We ran r2SCAN+rVV10 with HSE06 band edges on interstitial Ni in γ-InSe (space group R3m) (remark: a lower state may be missing; a further charge may be stable) and found that its highest stable charge is 1 e and its lowest stable charge is 0.00 e.

When a Fe-on-Pb substitution in tetragonal lead titanium oxide is calculated with DD-RSH-CAM (remark: a further charge may be stable; this method missed its lab check), the highest stable charge is 1 e and the lowest stable charge is -2 e.

When a Ga-on-Mg substitution in ordered Mg₀.₅Zn₀.₅Se (space group P4̄m2, #115) (chemically ordered alloy) is calculated with DD-RSH-CAM (remark: a lower state may be missing; a further charge may be stable; this method missed its lab check), the highest stable charge is 1 e and the lowest stable charge is -1 e.

When a Fe interstitial in luzonite-type Ga₀.₇₅Al₀.₂₅As (chemically ordered alloy) is calculated with DD-RSH-CAM (remark: a lower state may be missing; this method missed its lab check), the highest stable charge is 2 e and the lowest stable charge is 0.00 e.